Simulation summary

Compound  Space group  Functional  Result
Zn3Sb2As2O6F6  Fmm2  HSE  calculated min. direct gap 4.85 eV
orthorhombic GaI  Cmcm  HSE06+D3  calculated min. direct gap 1.74 eV; calculated band-gap energy (incl. SOC) 1.64 eV; density 5.55 g/cm3; formation energy with respect to competing phases 45 meV/atom
tetragonal Rb2LiAlAs2  P-4m2  HSE06+D3  calculated min. direct gap 1.35 eV; calculated band-gap energy (incl. SOC) 1.17 eV; density 4.11 g/cm3; formation energy with respect to competing phases 51 meV/atom
monoclinic Ca3Al2As4  C2/c  HSE  calculated min. direct gap 1.69 eV; calculated band-gap energy (incl. SOC) 1.67 eV